Calculated properties

Mo2NbS8W (space group #25)
functional: GFN1-xTB (tight binding)
remark: doubtful: it relaxed to a cell whose proportions differ from the given one's by over 8%
lowest ω_opt(Γ) (< 0 if imaginary): 19.54 cm^-1

Ba3CaP2O (space group P4/mmm)
functional: PET-OMat-S (machine-learned potential)
lowest ω_opt(Γ) (< 0 if imaginary): -121.6 cm^-1

ordered Sn0.5Ge0.5O2 (space group #65), uniaxial [100] strain of +4.5%, laterally clamped
functional: PET-MAD-S 1.6 (machine-learned potential)
lowest ω_opt(Γ) (< 0 if imaginary): 155.6 cm^-1

VMoC2 (space group P4/mmm)
functional: MACE-MPA-0 (machine-learned potential)
lowest ω_opt(Γ) (< 0 if imaginary): 77.66 cm^-1

FeB-type TiSi (space group Pnma), -1% uniaxial strain along [010]
functional: PET-OMat-S (machine-learned potential)
lowest ω_opt(Γ) (< 0 if imaginary): 167.5 cm^-1

BaCaO6Ti2 (space group #38), (001) biaxial strain, ε = -1%
functional: DFT (PBE)
lowest ω_opt(Γ) (< 0 if imaginary): 49.74 cm^-1
one-third of the trace of the high-frequency dielectric tensor: 5.689
n∞ (orientational average): 2.385

ordered Hf0.75Ti0.25C (space group #65)
functional: MACE-MPA-0 (machine-learned potential)
lowest ω_opt(Γ) (< 0 if imaginary): 127.6 cm^-1

WC-type NTa, (0001) biaxial strain, ε∥ = +2.4%, ε⊥ = 0
functional: MACE-MPA-0 (machine-learned potential)
lowest ω_opt(Γ) (< 0 if imaginary): 384.4 cm^-1

BaBiClO2 (space group #63), (001) biaxial strain, ε = +2%
functional: r2SCAN+D4
lowest ω_opt(Γ) (< 0 if imaginary): 72.04 cm^-1

In5GaPAs5 (space group Cm)
functional: MACE-MPA-0 (machine-learned potential)
lowest ω_opt(Γ) (< 0 if imaginary): 47.28 cm^-1

Cl2Co (space group #164), in the CoBr2 lattice
functional: rVV10
lowest ω_opt(Γ) (< 0 if imaginary): 140.0 cm^-1

AlGaPSb (space group #160)
functional: r2SCAN meta-GGA
lowest ω_opt(Γ) (< 0 if imaginary): 77.12 cm^-1

rutile HfO2, (001) biaxial strain, ε = +3%
functional: DFT (PBE)
lowest ω_opt(Γ) (< 0 if imaginary): 95.84 cm^-1

tetragonal OPt, in the PdO lattice
functional: PET-MAD-S 1.6+D3(BJ) (machine-learned potential)
lowest ω_opt(Γ) (< 0 if imaginary): 150.6 cm^-1

LiInCl4 (space group R-3m)
functional: PET-OMAD-S (machine-learned potential)
lowest ω_opt(Γ) (< 0 if imaginary): -91.54 cm^-1

Pb2SeTe (space group R-3m), at 0.5 GPa
functional: AM05
lowest ω_opt(Γ) (< 0 if imaginary): 49.24 cm^-1